Calculated properties

Fe2Mo (P6_3/mmc) | HSE06 | density of states within about 0.4 eV of the Fermi energy: 0.422 states/eV per atom | spin polarization near E_F: 13.83 % | largest local magnetic moment (spin contribution): 2.945 Bohr magnetons
WMoCr (P3m1), (11-20) slab, 8.6 Å thick film | HSE06 | calculated band-gap energy: 0.00 eV